Within HSE06, orthorhombic ordered LiGa0.8Al2.2O2N2 [Pmc21] is found to have an atomic volume of 10.4 A^3/atom.
Co2MnS4 [Fd-3m] was studied in r2SCAN, where its magnetization M equals 0.00 μB per atom.
Within r2SCAN+rVV10, hexagonal Ca3Mg2Te5 [P63/mmc] is found to have a bulk modulus of 45 GPa.
The (001) surface of YZrCu2 [Amm2] was studied in PBEsol, where its γ_surf equals 1.30 J m⁻².